First-principles data

Within HSE06+D3(BJ), monoclinic C₁₂F₈N₄O₂ (space group C2/m, No. 12) is found to have an electron band mass of 5.49 mₑ.

monoclinic TeAsI (space group C2, No. 5) was studied in LAK, where its electron band mass equals 0.46 mₑ.

Within rVV10, rhombohedral COSe (space group R3m, No. 160) (remark: doubtful) is found to have an electron band mass of 1.27 mₑ.

rhombohedral MgCN₂ (space group R-3m, No. 166) was studied in SCAN+rVV10, where its electron band mass equals 0.92 mₑ.

Within WC, AgBC4N4 (space group P-43m) (at 1.5 GPa) is found to have an electron band mass of 2.87 mₑ.

Within optPBE-vdW, C2Br6Zn (space group P21/c) (at 2 GPa) is found to have an electron band mass of 1.02 mₑ.

Within DFT (PBEsol), trigonal PbMn₂Cl₆ (space group P-31m, No. 162) (+1% uniaxial deformation along [0001]) is found to have an electron band mass of 1.19 mₑ.

orthorhombic LuTaO₄ (space group Cmc2₁, No. 36) (+1% uniaxial deformation along [001]) was studied in LAK, where its electron band mass equals 1.66 mₑ.

La2GeCl2 (space group R-3m) was studied in rev-vdW-DF2, where its electron band mass equals 0.35 mₑ.

Al2Se3S2 (space group Cm) (-2% uniaxial strain along [010]) was studied in MGGAC, where its electron band mass equals 0.71 mₑ.

Within TASK, HfRuCl6 (space group P-31m) (remark: doubtful) is found to have an electron band mass of 2.10 mₑ.

Within DFT (PBEsol), trigonal Ba₂AlGaSn₂H₂ (space group P3m1, No. 156) (+1.5% uniaxial deformation along [0001]) is found to have an electron band mass of 0.07 mₑ.

Ba5MgTe5S (space group Cm) was studied in DFT (r2SCAN) (remark: doubtful), where its electron band mass equals 0.43 mₑ.

monoclinic MoSSe (space group Pm, No. 6) was studied in r2SCAN+D3(BJ), where its electron band mass equals 0.66 mₑ.

Within r2SCAN+D3(BJ), C6H10Cl4N4Pt (space group P-1) (at 2 GPa) (remark: doubtful) is found to have an electron band mass of 2.65 mₑ.

Ba2Sc2O5 (space group P4/mmm) was studied in hybrid DFT (HSE06), where its electron band mass equals 0.72 mₑ.

Mg4CdHgS6 (space group P1) (on the lattice of Mg4CdHgSe6) was studied in DFT (PBEsol), where its electron band mass equals 0.20 mₑ.

triclinic C₈H₂₆Al₂N₄ (space group P-1, No. 2) (external pressure of 3 GPa) was studied in rVV10, where its electron band mass equals 1.26 mₑ.

K2TiBr4I2 (space group C2/m) was studied in DFT (r2SCAN) (remark: doubtful), where its electron band mass equals 2.08 mₑ.

CdAg2C2O6 (space group P-3) was studied in rev-vdW-DF2, where its electron band mass equals 0.53 mₑ.

Within PBEsol+D3, cubic CsNa₂Bi (space group Fm-3m, No. 225) (in the CsNa₂Sb lattice) is found to have an electron band mass of 0.04 mₑ.

tetragonal K₂MoOCl₅ (space group I4mm, No. 107) was studied in DFT (PBEsol) (remark: doubtful), where its electron band mass equals 1.61 mₑ.

rhombohedral NaAl₂TaO₆ (space group R-3, No. 148) was studied in BEEF-vdW (remark: doubtful), where its electron band mass equals 1.99 mₑ.

Within GLLB-SC, monoclinic SnGeSSe (space group Pm, No. 6) ([100]–[001] shear strain: +0.75%) is found to have an electron band mass of 0.31 mₑ.

Within SCAN, orthorhombic Pb₂SiO₄ (space group Pnma, No. 62) is found to have an electron band mass of 0.98 mₑ.

Within DFT (PBEsol), orthorhombic ScGa₂YN₄ (space group Pmm2, No. 25) is found to have an electron band mass of 0.26 mₑ.

SrBi2O4 (space group C2/m) was studied in DFT (LDA), where its electron band mass equals 0.44 mₑ.

Within r2SCAN+D3(BJ)-ATM, tetragonal Ba₂GaNbO₆ (space group P4/mmm, No. 123) (-0.8% uniaxial deformation along [100]) (remark: doubtful) is found to have an electron band mass of 0.45 mₑ.

Within DFT (PBEsol), orthorhombic K₂PdF₃Cl (space group Amm2, No. 38) (remark: doubtful) is found to have an electron band mass of 1.63 mₑ.

C2As2F12N2Te4 (space group P21/c) (at 4 GPa) was studied in rVV10, where its electron band mass equals 0.88 mₑ.

Within r2SCAN+D3(BJ), monoclinic C₈H₂₀AuF₆N₄P (space group C2/m, No. 12) (remark: doubtful) is found to have an electron band mass of 1.90 mₑ.

tetragonal SrSnO3 (space group I4/mcm) was studied in DFT (PBEsol), where its electron band mass equals 0.29 mₑ.